Simulation summary

| Crystal | Symmetry | Method | Bulk modulus B [GPa] | expt. |
|---|---|---|---|---|
| NiScSi2Yb | C2/m | r2SCAN meta-GGA | 103 | - |
| O5P2 | C2 | r2SCAN+rVV10 | 42 | O5P2 (amorphous): bulk modulus 24.8 GPa (293 K) |